{"formula": "PbNiIO6", "sg": "P312", "xc": "r²SCAN", "vibrational free energy at 50 K [meV atom⁻¹]": 66, "vibrational free energy at 100 K [meV atom⁻¹]": 64, "vibrational free energy at 200 K [meV atom⁻¹]": 53, "vibrational free energy at 298 K [meV atom⁻¹]": 35, "vibrational free energy at 600 K [meV atom⁻¹]": -56, "vibrational free energy at 1000 K [meV atom⁻¹]": -232}